First-principles data

We ran r2SCAN meta-GGA on In3GaP3As (space group No. 6) and found that its V/N is 25 Å3/atom.